NiRhTa$_4$ (I422, tetragonal) was studied in optB86b-vdW, where its formation energy per atom equals -0.3 eV atom⁻¹.